Calculated properties

r2SCAN+D4 gives Al3SiCN3 (space group Pmn21) a minimum energy spacing between the highest and second-highest valence bands near the band edge of 0.00 eV, a lowest hole effective mass in any crystal direction of 0.37 mₑ and a splitting between the top two valence bands at the VBM of 0.08 eV.
r2SCAN+D4 gives 2H-CdI2 (space group P-3m1) a minimum energy spacing between the highest and second-highest valence bands near the band edge of 0.00 eV, a lowest hole effective mass in any crystal direction of 0.72 mₑ, a largest principal effective mass of holes of 2.93 mₑ, a splitting between the top two valence bands at the VBM of 0.27 eV and a mean in-plane effective mass of electrons m_e* of 0.44 mₑ.
r2SCAN+U predicts that Ni2CrSbO6 (space group R3) has a minimum energy spacing between the highest and second-highest valence bands near the band edge of 0.09 eV, a lowest hole effective mass in any crystal direction of 4.93 mₑ, a largest principal effective mass of holes of 8.08 mₑ and a splitting between the top two valence bands at the VBM of 0.34 eV.
r2SCAN+D4 predicts that AlSiCN (space group P3m1) has a minimum energy spacing between the highest and second-highest valence bands near the band edge of 0.00 eV, a lowest hole effective mass in any crystal direction of 0.76 mₑ, a largest principal effective mass of holes of 5.00 mₑ and a splitting between the top two valence bands at the VBM of 0.00 eV.
r2SCAN+D4 gives CuHgSBr (space group Pmma) a minimum energy spacing between the highest and second-highest valence bands near the band edge of 0.00 eV, a lowest hole effective mass in any crystal direction of 0.42 mₑ, a largest principal effective mass of holes of 12.8 mₑ and a splitting between the top two valence bands at the VBM of 0.10 eV.
r2SCAN+D4 gives AgHgSI (space group Pmma) a minimum energy spacing between the highest and second-highest valence bands near the band edge of 0.00 eV, a lowest hole effective mass in any crystal direction of 0.83 mₑ, a largest principal effective mass of holes of 5.59 mₑ and a splitting between the top two valence bands at the VBM of 0.29 eV.
r2SCAN+U+rVV10 gives InCrO3 (space group R3c) a minimum energy spacing between the highest and second-highest valence bands near the band edge of 0.00 eV, a lowest hole effective mass in any crystal direction of 2.23 mₑ, a largest principal effective mass of holes of 4.39 mₑ and a splitting between the top two valence bands at the VBM of 0.15 eV.
r2SCAN+D4 gives Bi2S2BrCl (space group P3m1) a minimum energy spacing between the highest and second-highest valence bands near the band edge of 0.15 eV, a lowest hole effective mass in any crystal direction of 1.92 mₑ, a largest principal effective mass of holes of 4.97 mₑ, a splitting between the top two valence bands at the VBM of 0.27 eV and a hole effective mass averaged in the layer plane of 1.92 mₑ.
r2SCAN+D4 predicts that BiCdO2I (space group Cmcm) has a minimum energy spacing between the highest and second-highest valence bands near the band edge of 0.00 eV, a lowest hole effective mass in any crystal direction of 0.50 mₑ, a largest principal effective mass of holes of 39.87 mₑ and a splitting between the top two valence bands at the VBM of 0.00 eV.
r2SCAN+U predicts that Ga5Cr3O12 (space group I213) has a minimum energy spacing between the highest and second-highest valence bands near the band edge of 0.00 eV, a lowest hole effective mass in any crystal direction of 15.62 mₑ, a largest principal effective mass of holes of 15.62 mₑ, a splitting between the top two valence bands at the VBM of 0.09 eV, an energy separation between the CBM and the opposite-spin conduction band edge of 0.20 eV and a splitting between the spin-up and spin-down valence band maxima of 1.45 eV.
r2SCAN+D4 predicts that BiBr3 (space group Pnnm) has a minimum energy spacing between the highest and second-highest valence bands near the band edge of 0.17 eV, a lowest hole effective mass in any crystal direction of 0.86 mₑ, a largest principal effective mass of holes of 3.45 mₑ, a splitting between the top two valence bands at the VBM of 0.39 eV, a max(⟨m_e*⟩, ⟨m_h*⟩) of 1.31 mₑ and a ratio of the larger to the smaller of the average electron and hole effective masses of 1.55.